Calculated properties

OFR2 predicts that CrW₂Ni₉ (space group P-3m1, no. 164) (remark: doubtful: it includes the strain energy of another functional's geometry) has a mixing energy relative to CrNi₃ and WNi₃ in the Pm-3m structure of -51.41 meV per atom.